DFT results

r²SCAN gives an O atom (bonded to 3 In; 3.49 Å from the defect) at an O vacancy (charge 0; the missing O was bonded to 2 In and 1 Ga; nearest metals In at 1.9 Å, In at 2.1 Å, Ga at 2.2 Å, In at 3.6 Å and In at 3.6 Å) in a-InGaO (In:Ga = 2:1) (remark: such values missed their lab check; a learned potential made the glass; it may ionize in a larger cell) a C_Q(¹⁷O) of 5.94 MHz and an asymmetry η<sub>Q</sub> of the quadrupole coupling tensor of 0.34. LAK on r2SCAN geometries gives an O atom (bonded to 2 Ga and 1 Zn; 2.93 Å from the defect) at an O vacancy (charge 0; the missing O was bonded to 2 Ga and 1 Zn; nearest metals Ga at 1.2 Å, Ga at 1.7 Å, Zn at 2.7 Å, Ga at 3.1 Å and Zn at 3.3 Å) in a-GaZnO (Ga:Zn = 1:1) (remark: such values missed their lab check; a learned potential made the glass; the sign means little, as η is near 1) a C_Q(¹⁷O) of -4.31 MHz.